[AM05] WAl5 (R32): formation energy = -0.2 eV/atom